single C adatom on a WSe2 monolayer by r2SCAN+rVV10 → distance to the nearest Se atom (at the easiest hop's saddle) 1.87 Å, height above the clean surface's outermost atom (at the easiest hop's saddle) -0.12 Å, Bader charge (at the easiest hop's saddle) -0.81 e, magnitude of its Hirshfeld spin moment (at the easiest hop's saddle) 0.00 μB